Simulation summary

With r2SCAN ΔSCF on r2SCAN+rVV10 geometries, we obtain for a Ga atom (bonded to 3 C, and to O of the surface) of intact adsorbed GaEt3 on hydroxylated monoclinic HfO2(-111) surface (2.3 terminal OH/nm², 2.3 bridging OH/nm²) (coverage 0.76 × 10¹⁴ cm⁻²) (remark: not checked against measurements) a core-level Ga 2p3/2 binding-energy shift (relative to Ga bonded to 3 C in gaseous GaEt3) of -1.79 eV, an initial-state part of the Ga 2p3/2 shift (relative to Ga bonded to 3 C in gaseous GaEt3) of -0.73 eV and a final-state (screening) part of the Ga 2p3/2 shift (relative to Ga bonded to 3 C in gaseous GaEt3) of -1.06 eV.
With LAK on r2SCAN geometries, we obtain for a Ga atom (bonded to 5 O; 3.49 Å from the defect) at an O vacancy holding one H (charge -1; as H on metal; the missing O was bonded to 1 In and 2 Ga; nearest metals Ga at 1.4 Å, In at 1.9 Å, Ga at 2.1 Å, In at 3.4 Å and Ga at 3.5 Å) in amorphous multicomponent oxide with In, Ga and Zn cations in a mole ratio of 1:4:1 (remark: such values missed their lab check; a learned potential made the glass; metals trap two of the electrons, and in HSE06 such forms are almost never as stable as charge +1) a ⁷¹Ga quadrupolar coupling constant C_Q of 10.9 MHz.
Calculations on an O atom (neighbours In at 2.04 Å (which has 5 O), In at 2.05 Å (5 O), In at 2.09 Å (4 O); 2.63 Å from the defect) at interstitial H (charge -1; as H on metal; nearest metals In at 1.9 Å, In at 2.3 Å, Zn at 2.6 Å, Zn at 2.9 Å and In at 3.2 Å) in amorphous ternary oxide containing indium and zinc in a mole ratio of 5 to 1 with HSE06 on r2SCAN geometries (remark: such values missed their lab check; a learned potential made the glass; usually not the lowest form at this charge) yield a nuclear quadrupole coupling constant C_Q of ¹⁷O of 5.39 MHz and an asymmetry η_Q of the quadrupole coupling tensor of 0.16.
With LAK on r2SCAN geometries, we obtain for an O atom (bonded to 1 Ga and 2 Zn at 1.79 to 2.01 Å) in amorphous Ga-Zn oxide (Ga:Zn = 1:2) (defect-free, quenched sample 2) (remark: such values missed their lab check; a learned potential made the glass) a nuclear quadrupole coupling constant C_Q of ¹⁷O of 4.65 MHz.
With transition-state theory on rev-vdW-DF2//r2SCAN+rVV10, we obtain for the reaction [I]* + HfCl4 → Cl* + [I]HfCl3 at a full inhibitor layer of iodoethane (bound by EtI → C2H4* + I* + ½ H2; 2.5 per nm²) on bare Ru(0001) (1.57 nm² cell, gas at 10 Pa) (remark: not checked against measurements; no saddle was found; the products lie above the transition state; with estimated vibrations) a log10 of the reactive sticking coefficient at 250 °C of -12.2.
Calculations on Zr(NEtMe)4 adsorbed on Si(100)-(2×1), with one OH and one H on each dimer, and every OH on the same side of the row (coverage 0.42 per nm², reacted: ZrC12H33N4 (with H from the surface, on O)) with RPBE-D3//r2SCAN+rVV10 (remark: not checked against measurements; other products may be lower) yield a reaction energy for chemisorption from the gas, with reaction at the surface (negative = exothermic) of -2.24 eV.
Calculations on bis(cyclopentadienyl)dihydridomolybdenum adsorbed on a full inhibitor layer of bis(dimethylamino)dimethylsilane (bound by SiMe2(NMe2)2 + H* → SiC4H12N* + C2H7N; 1.8 per nm²) on amorphous Al2O3 with 7.2 OH per nm² (1.11 nm² cell, gas at 10 Pa) with transition-state theory on rev-vdW-DF2//r2SCAN+rVV10 (remark: not checked against measurements; one patch of a glass that a learned potential made; the slab has a lower form; with estimated vibrations) yield a log10(θ) at adsorption-desorption equilibrium for the intact molecule, 250 °C, reactions ignored of -8.7.
With DFT-HSE06, we obtain for a Ge atom (bonded to 4 Ge at 2.44 to 2.47 Å; 8.0 Å into the Ge from the interface) in a stack of SiO2 on (001) germanium (remark: one small model of the interface) a germanium partial atomic charge (IAO scheme, ground state) of 0.00 e.
Calculations on AlCl3 adsorbate on clean α-quartz SiO2(0001), siloxane-terminated (non-dissociative adsorption, θ = 0.70 nm⁻²) with CCSD(T)-corrected RPA+rSE//r2SCAN+rVV10 (remark: not checked against measurements; counts from the monomer, though the vapour can be largely dimers) yield an adsorption energy, negative when adsorption is favourable of -0.66 eV.
With LAK on r2SCAN geometries, we obtain for 3C-SiC (F-43m) with B on 3.12% of the Si sites (1.5×10²¹ cm⁻³) (periodic array of neutral dopants, at the undoped r2SCAN lattice, no spin-orbit coupling) (remark: the same calculation in HSE06 missed its lab check) an optical effective mass m*_opt (undoped host, rigid bands, same hole concentration) of 0.710 m0 and an unscreened Drude plasma frequency of the pure host with equivalent rigid-band hole doping of 1.71 eV.
With RPBE//rev-vdW-DF2, we obtain for the surface reaction Ni(acac)2(ads) → Ni(acac)(ads) + acac(ads) on Ni(111) (acac: acetylacetonate) (remark: this method puts whole depositions too far uphill) a ΔE_rxn (species adsorbed separately) of -0.87 eV.
With optB88-vdW//rev-vdW-DF2, we obtain for the reaction CO2* → CO* + O* on Mo(110) precovered with 10.7 CO per nm² (1.12 nm² cell) (remark: the same calculation in rev-vdW-DF2 missed its lab check on clean surfaces' barriers; the saddle is mainly another motion than the bond's breaking; it binds differently on the clean surface) a difference in gas-referenced transition-state energy between the covered and clean surfaces (covered − clean) of 1.68 eV.
Calculations on Al on Ga's site with added H near the interface of amorphous SiO2 on amorphous InGaZnO4 (model 2) (6.4 Å into the amorphous InGaZnO4 from interface 1) with DFT-HSE06 (remark: one site in one model; not checked against measurements) yield an E_reaction (passivation, H2 reservoir) at E_F = E_midgap of amorphous InGaZnO4, negative for exothermic of -2.27 eV.
Calculations on a pair of neutral Te and Ir atoms in vacuum (lowest state found, referenced to the free atoms) with scalar-relativistic Hartree-Fock (remark: not checked against measurements; lacks spin-orbit coupling, which matters here) yield an interaction energy at a separation of 1.2 Å of 137.8 eV, an interaction energy at a separation of 1.3 Å of 89.76 eV, an interaction energy at a separation of 1.4 Å of 58.56 eV, an interaction energy at a separation of 1.5 Å of 37.61 eV, an interaction energy at a separation of 1.6 Å of 23.86 eV and an interaction energy at a separation of 1.8 Å of 8.600 eV.
With PBEsol ΔSCF on r2SCAN geometries, we obtain for a Sb-for-Y substitution in cubic Y2O3 (charge +2, on the Y site with 6 O at 2.28 Å, atom: O with 1 Sb at 2.03 Å and 3 Y at 2.35 to 2.43 Å, 2.0 Å from the defect) (remark: such values missed their lab check) a ΔBE(O 1s) vs. defect-free bulk of 1.22 eV.
With r2SCAN+rVV10 with HSE06 band edges, we obtain for Pt in an interstitial position in hexagonal BN (μ_i = μ_i(pure element) for every species) (remark: a lower state may be missing; not checked against measurements) a formation energy (E_F = E_g/2) of 4.06 eV and an energetically most favorable charge state, Fermi level halfway between VBM and CBM of 0.00 e.
With PBE0-D3(BJ) on r2SCAN+rVV10 geometries, we obtain for the reaction Si-C + HF → Si-F + H-C of one molecule with one Si-C bond in hydrogenated amorphous SiC with 42 atomic percent hydrogen (simulated as Si40C44H60) (minimum from a search over such bonds) (remark: the same calculation in r2SCAN+rVV10 missed its lab check on reaction energies; the glass is a bond-switching model) a net reaction energy E_rxn (reference: molecule in vacuum and empty glass matrix, negative values favorable) of -1.96 eV.
With B2GP-PLYP-D3(BJ)//ωB97X-D3(BJ), we obtain for cleavage of the Ir(CO)2–SiH3 bond in gas-phase Ir(SiH3)(CO)2 (remark: not checked against measurements; includes a large, rough spin-orbit shift) a BDE(0 K) of 3.02 eV.
Calculations on a Ga atom (bonded to 4 O; 3.62 Å from the defect) at an O vacancy holding two H (charge 0; as two H on metals; the missing O was bonded to 2 In and 1 Ga; nearest metals Ga at 1.8 Å, In at 2.3 Å, Zn at 2.8 Å, In at 2.9 Å and Zn at 3.5 Å) in a-InGaZnO4 cooled at a rate of 270 × 10¹² K/s with DFT-r2SCAN (remark: such values missed their lab check; a learned potential made the glass; includes a lasting rearrangement of the glass; the sign means little, as η is near 1) yield a ⁷¹Ga quadrupolar coupling constant C_Q of 8.5 MHz and an asymmetry η_Q of the quadrupole coupling tensor of 0.91.
With r2SCAN+rVV10, we obtain for polar orthorhombic (Pca21) ZrO2 with La on 6.25% of the cation sites and Nb on 6.25% of the cation sites ((001) film at -2% biaxial strain, one quasi-random Zr28La2Nb2O64 cell, single domain, axis 1 the long one and 3 along the polarization as counted from fluorite) (remark: not checked against measurements) an elastic constant C44 of 84 GPa, an elastic constant C55 of 90 GPa and an elastic constant C66 of 133 GPa.
With ωB97M-V//ωB97X-D3(BJ), we obtain for the gas-phase dissociative ionization e⁻ + MgCl(OEt) → MgCl⁺ + OEt + 2 e⁻ (remark: not checked against measurements; a structure keeps a stray imaginary mode) a thermodynamic threshold energy at 0 K of 11.64 eV.
With harmonic transition-state theory on r2SCAN+rVV10//rev-vdW-DF2, we obtain for the reaction AlH2I* → AlHI* + H* on Al-terminated θ-CuAl2(001) (remark: the same calculation in rev-vdW-DF2 missed its lab check on barriers) a 200 °C forward rate constant, log10(k/s⁻¹) of 7.4, a 300 °C forward rate constant, log10(k/s⁻¹) of 8.4, a 400 °C forward rate constant, log10(k/s⁻¹) of 9.1, a log10 of the reverse rate constant in s⁻¹ at 300 °C, per site at unit coverages of 10.2 and a reactive sticking coefficient at 300 °C (log10) of 0.0.
With DFT-r2SCAN, we obtain for F on O's site next to a vacancy of Hf in HfZrO4 (Pc) (an ordered alloy, in its lowest form at each charge) (remark: not checked against measurements) a lowest principal value of the defect elastic dipole, q = -3, Fermi energy at the valence-band maximum (expansion positive) of 2.7 eV, an elastic dipole P_mid (intermediate eigenvalue, positive for outward expansion of the crystal), charge -3, E_F = VBM of 11.9 eV and a largest principal elastic dipole component, q = -3, Fermi level referenced to and set at the VBM (positive sign for lattice dilation) of 14.2 eV.
With rev-vdW-DF2, we obtain for Si-terminated CoSi2(111) with subsurface interstitial H (adsorbate density 10.1 H nm⁻² (5/cell), lowest-energy subsurface position of the weakest-bound atom for depths down to 2.58 Å, remaining adsorbates on the surface) a largest shift in a host atom's position caused by all hydrogen atoms in the cell of 0.24 Å and a lattice distortion energy of the host per cell, induced by all H atoms together of 0.84 eV.
With HSE06-D3(BJ)//r2SCAN+rVV10, we obtain for the reaction Ga* + WF6(g) → [1 W in Ga's place, with 3 F adsorbed]* + GaF3(g) at a top Ga atom (originally bonded to 3 O) on bare β-Ga2O3(010) (1.37 nm² cell) (remark: not checked against measurements; the surface is metastable, as it has a lower form) a ΔE_rxn of the conversion of -3.54 eV.
With rev-vdW-DF2, we obtain for Ru_2 cluster on the clean AlN(10-10) surface (lowest total energy among the structures sampled, no cluster-surface reaction) (remark: the same calculation in r2SCAN+rVV10 missed its lab check) a binding energy per atom relative to isolated adatoms (positive = bound) of 0.93 eV, a single-atom removal energy, referenced to an isolated adatom on the surface of 1.86 eV, an energy per atom above the bulk-metal reference of 2.66 eV and an E_b/n relative to isolated gas-phase atoms (positive = bound) of 4.49 eV.
Calculations on the exchange reaction WCl6(g) + Si2H6(g) → WHCl5(g) + SiH3SiH2Cl(g) with transition-state theory with Eckart tunneling on r2SCAN-D4//ωB97X-D3(BJ) (remark: not checked against measurements; part of the path wasn't followed, so the barrier may be higher) yield a log10 k at 100 °C (high-pressure limit, k in cm³ molecule⁻¹ s⁻¹) of -28.2, a log10 k at 200 °C (high-pressure limit, k in cm³ molecule⁻¹ s⁻¹) of -25.1, a log10 k at 300 °C (high-pressure limit, k in cm³ molecule⁻¹ s⁻¹) of -23.1 and a log10 k at 400 °C (high-pressure limit, k in cm³ molecule⁻¹ s⁻¹) of -21.7.
Calculations on the reaction Ni(CH2CHCH2)(CH2CCH2)* → Ni(CH2CHCH2)* + CH2CCH2* on Ni-terminated δ-Ni2Si(100) (axes b < a < c) with rev-vdW-DF2 (remark: this method puts whole depositions too far uphill) yield a ΔE_rxn (species adsorbed separately) of 0.01 eV.
Calculations on SiMe3(NMe2) adsorbed on bare GaN(10-10) (coverage 1.01 per nm², reacted: split into SiC4H12N (on Ga and N) and CH3 (on Ga), 1 Si-C bond opened) with rev-vdW-DF2//r2SCAN+rVV10 (remark: not checked against measurements; other products may be lower) yield a reaction energy for chemisorption from the gas, with reaction at the surface (negative = exothermic) of -3.21 eV.
Calculations on one Pd atom on an ideal, vacancy-free GaS ML membrane (freestanding) (transition-state structure for through-plane migration across the sheet) with r2SCAN+rVV10 yield an out-of-plane distance from the center plane of the sheet of 1.06 Å, a Bader charge of Pd of -0.16 e, a local magnetic moment on the Pd atom from Hirshfeld partitioning of 0.00 μB, a total spin moment of the cell of 0 μB, a shortest palladium–gallium distance of 2.36 Å and a shortest palladium–sulfur distance of 2.52 Å.
Calculations on CN adlayer on the Hf/N-terminated HfN(100) surface (in-plane cell area 1.03 nm²) with rev-vdW-DF2 yield a work function at an adsorbate density of 4.9 nm⁻² of 5.39 eV, an adsorbate Bader charge, averaged over the adlayer, at 4.9 adsorbates/nm² of -0.76 e, a work function at an adsorbate density of 5.8 nm⁻² of 5.57 eV, an adsorbate Bader charge, averaged over the adlayer, at 5.8 adsorbates/nm² of -0.74 e, a work function at an adsorbate density of 6.8 nm⁻² of 6.25 eV and an adsorbate Bader charge, averaged over the adlayer, at 6.8 adsorbates/nm² of -0.71 e.
Calculations on gaseous SiH2(NEtMe)⁺ (singlet, cation of: (ethylmethylamido)dihydridosilicon) with ωB97X-D3(BJ) yield a Si(center)–H(ligand) distance of 1.464 Å, a distance between Si and N of 1.637 Å, a ∠H–Si–H of 122 degrees, a narrowest H–Si–N angle of 116 degrees and a largest hydrogen–silicon–nitrogen bond angle of 122 degrees.